1. Pt$_{2}$Sr$_{2}$SbAs$_{3}$ (Amm2): PET-OMat-S (machine-learned potential) (remark: doubtful: the cell and its end members may not have kept one structure) mixing enthalpy with respect to Cmcm SrPtAs$_{2}$ and Cmcm SrPtSb$_{2}$ 18.68 meV per atom
2. PtSrSbAs (Amm2): BEEF-vdW (remark: doubtful: it includes the strain energy of another functional's geometry) mixing enthalpy with respect to Cmcm SrPtAs$_{2}$ and Cmcm SrPtSb$_{2}$ 16.12 meV per atom
3. Pt$_{2}$Sr$_{2}$Sb$_{3}$As (Amm2): DFT (r2SCAN) (remark: doubtful: the cell and its end members may not have kept one structure) mixing enthalpy with respect to Cmcm SrPtAs$_{2}$ and Cmcm SrPtSb$_{2}$ -4.237 meV per atom